{"compound": "orthorhombic FeSe", "space_group": "Cmme", "system": "+0.75% biaxial strain in the (001) plane", "method": "r²SCAN+rVV10", "net moment [μB/atom]": 0.00}
{"compound": "ScGa2AlN4", "space_group": "Cm", "method": "r²SCAN", "computed band gap [eV]": 1.93}